Calculated properties

formula; symmetry; case; method; remark; result
trigonal SrCa2O3; P-3m1; (10-10) surface plane, film 9.0 angstroms in thickness; TPSS; -; calculated electronic band gap 0.60 eV
cubic VMnFeAl; F-43m; (110) surface plane, film 4.0 angstroms in thickness; PET-OMat-S (machine-learned potential); -; surface energy σ 2.29 J/m²
Sr2RhAuN; P4/mmm; -; GAM; -; volume per atom 23.6 Å³ per atom
hexagonal Zr2TiN; P6_3/mmc; (10-10) surface plane, film 11.0 angstroms in thickness; r²SCAN+D3(BJ); -; surface energy σ 2.50 J/m²
rhombohedral Co2AgCu; R3m; (11-20) surface plane, film 6.5 angstroms in thickness; r²SCAN+rVV10; -; magnetic moment per atom 0.96 μB per atom
Ga4Si2TeSe; I-4; -; AM05; doubtful: it includes the strain energy of another functional's geometry; mixing energy relative to Ga2SiTe and Ga2SiSe in the I-42d structure 8.398 meV atom⁻¹
In5AlAs2Sb4; P1; -; HISS; -; "calculated largest gap near EF 0.481 eV; calculated ε(lowest unoccupied) − ε(highest occupied) 0.481 eV"
Sc2Ni2Si; Immm; -; HSE06; -; calculated electronic band gap 0.00 eV
orthorhombic In2TiO5; Cmcm; F substituting for O (FO) (2-fold site), 1 of 30 replaced; HSE06; -; "calculated largest gap near EF 3.868 eV; calculated ε(lowest unoccupied) − ε(highest occupied) 0.000 eV"
monoclinic TaMnTe2; P2_1/c; two-dimensional structure, 1L nanosheet; r²SCAN+D3(BJ); doubtful; work function Φ 4.28 eV
tetragonal Ba2IrO4; P4/mmm; -; r2SCAN; not the ground state; "cell parameter a 6.076 Å; cell length c 3.634 Å"
orthorhombic Cu2GeS3; Imm2; Te substituting for S (TeS) (next to 2 Cu and 2 Ge), 1 of 15 replaced; HSE06; -; density of states within about 0.4 eV of the Fermi energy 0.010 states/eV per atom
tetragonal PdNiCu; I4mm; neutral Cu antisite on the Ni site (CuNi), periodic cell with 27 atoms; r2SCAN; doubtful; total magnetic moment per cell 6.939 μ_B
HfZrMoGe2; Cmmm; -; r2SCAN; -; "density of states within about 0.4 eV of the Fermi energy 0.324 states/eV per atom; mixing energy relative to Hf2MoGe2 and Zr2MoGe2 in the P4/mbm structure 0.273 meV atom⁻¹"
rhombohedral Sc4PdZnAl2; R-3m; neutral vacancy on the Al sublattice (VAl), periodic cell with 32 atoms; optB88-vdW; -; density of states within about 0.4 eV of the Fermi energy 0.777 states/eV per atom
orthorhombic Ag2CuAl4; Imm2; (010) surface plane, film 9.6 angstroms in thickness; EAM (force field); -; surface energy σ 1.08 J/m²
hexagonal Ca2VIr3; P6_3/mmc; Mo substituting for vanadium (Mo_V), 1 of 6 replaced; HSE06; -; density of states within about 0.4 eV of the Fermi energy 0.469 states/eV per atom
monoclinic ordered Ta0.5Nb1.5Co3Cu; Cm; neutral Ta antisite on the Nb site (TaNb) (next to 10 Co, 2 Cu, 3 Nb and 1 Ta), periodic cell with 36 atoms; PBEsol; -; density of states within about 0.4 eV of the Fermi energy 1.269 states/eV per atom
orthorhombic ordered Zr2N2Te0.25Se0.75; Imm2; -; PET-OMAD-S (machine-learned potential); -; volume per atom 15.3 Å³ per atom
K2NaFeF6; Fm-3m; -; PBEsol+DMFT; -; "largest paramagnetic-state d-shell local moment at long times 4.799 μ_B; maximum equal-time d-shell moment 4.818 μ_B"
MnCoGe; P-62m; (10-10) surface, 15.8 Å film; MACE-MPA-0 (machine-learned potential); -; surface energy σ 1.73 J/m²
orthorhombic La4AgAu3Si4; Imm2; -; r2SCAN; -; "density of states within about 0.4 eV of the Fermi energy 0.466 states/eV per atom; G_VRH 45.59 GPa; Young's modulus (Voigt–Reuss–Hill average) 117.2 GPa; ν_VRH 0.285; polycrystalline longitudinal sound velocity 4.335 km/s; shear sound speed (polycrystalline) 2.378 km/s"
hexagonal LaFe; P6_3/mmc; -; r2SCAN; -; "density of states within about 0.4 eV of the Fermi energy 0.875 states/eV per atom; spin polarisation in the vicinity of the Fermi level -11.06 %; largest single-site spin moment (m_max) 1.589 μ_B"
HfNiP; P63/mmc; (11-20) surface, 3.7 Å film; LDA; doubtful: it includes the strain energy of another functional's geometry; surface energy σ 2.36 J/m²
orthorhombic TaRh2; Cmcm; (001) surface plane, film 9.7 angstroms in thickness; vdW-DF2; -; calculated electronic band gap 0.00 eV
AgCrO3F; C2/m; sheet, 1 layer; r²SCAN+D3(BJ); -; CBM depth below vacuum 5.30 eV
rhombohedral La2FePdO6; R-3; (11-20) surface plane, film 11.3 angstroms in thickness; HISS; not the ground state; magnetic moment per atom 0.40 μB per atom
Be4B; P4/nmm; (100) surface, 10.0 Å film; PET-OMAD-S (machine-learned potential); -; surface energy σ 2.03 J/m²
orthorhombic Ca2PtAu; Amm2; (010) surface plane, film 3.9 angstroms in thickness; r²SCAN+SOC; doubtful: it includes the strain energy of another functional's geometry; surface energy σ 0.87 J/m²
Ag7Al; I4/mmm; (100) surface, 8.1 Å film; r2SCAN; -; "average nearest-neighbor distance ⟨dNN⟩ 2.783 Å; slab thickness between the outermost nuclei 6.279 Å; shortest interatomic distance d_min 2.659 Å"
Mo2Zn; -; (10-10) slab, slab thickness ca. 12 Å, Miller indices {211} in the underlying cubic lattice, W substitution at the outermost Mo positions; r2SCAN; -; density of states within about 0.2 eV of the Fermi energy 0.722 states/eV per atom
tetragonal Ti5Ru4Pd; P4/mmm; (101) surface plane, film 9.0 angstroms in thickness; r2SCAN; -; work function Φ 3.81 eV